Crystal	Symmetry	Functional	ρλ along the worst axis [×10⁻¹⁶ Ω m²]
Sc<sub>4</sub>GeN<sub>2</sub>S	P-6m2	r2SCAN	353